Simulation summary

Task: estimate the r2SCAN+rVV10 result for InTe (space group Fm3̄m).
Answer: mean Bader basin volume (In) 22.9 Å³ and mean Bader basin volume (Te) 36.4 Å³

Q: What does r2SCAN+rVV10 give for CmIBr₂ (space group C2/m)?
A: The mean Bader basin volume (Cm) is 20.5 Å³, the mean Bader basin volume (I) is 52.3 Å³ and the mean Bader basin volume (Br) is 40.7 Å³.